DFT results

Formula & Functional & Remark & Energy change on exchange with a surface atom [eV] \\
\hline
Ru monomer on a monolayer of Pd strained pseudomorphically to Cu(111) & r2SCAN+rVV10 & a lower site may have been missed; the adatom is metastable, as it's lower once it enters or rearranges the surface; the adatom is partly embedded, or the surface buckles under it; the added element's arrangement is assumed & -0.867 \\
single W adatom on Si-substituted Mo(110) (Si in 1/4 of the top layer) & r2SCAN+rVV10 & the added element's arrangement is assumed & -1.588 \\
single Cu adatom on Au-substituted W(110) (Au in 1/4 of the top layer) & r2SCAN+rVV10 & the added element's arrangement is assumed & -0.284 \\
a single Ru adatom on Ta(110) with Ni in a quarter of its top layer & PBEsol & the added element's arrangement is assumed & -0.615 \\